Computed values

At the GGA-PBEsol level, a (110)-oriented surface of zincblende boron arsenide (11.8 Å thick film) shows an ionization energy of 5.12 eV.
According to HSE, Bi substituting for Te in a sheet of Sb2Se2Te (1 in 7) (remark: doubtful: the k-points may have missed a band edge, or a crossing of bands) has an ionization energy of 5.81 eV.
At the PBEsol+D3(BJ) level, a (010)-oriented surface of sodium nitrite (Imm2, #44) (8.1 Å thick film) shows an ionization energy of 6.20 eV.
According to PBE+D4, the (11-20) surface of BAlAsBi (R3m) (5.9 Å film) has an ionization energy of 4.42 eV.
According to r2SCAN+rVV10, a sheet of PbPTe3 (R-3) (1 layer) has an ionization energy of 5.35 eV.
At the GGA-PBE level, a free-standing 2D crystal of ZnGeCl6 shows an ionization energy of 7.75 eV.
At the HSE06@PBE level, a (110)-oriented surface of tantalum pentoxide (Cmmm, #65) (11.0 Å thick film) shows an ionization energy of 7.69 eV.
At the GGA-PBE level, a (11-20)-oriented surface of ordered Sn0.25Si0.75 (P3m1, #156) (6.1 Å thick hydrogen-passivated film) shows an ionization energy of 5.13 eV.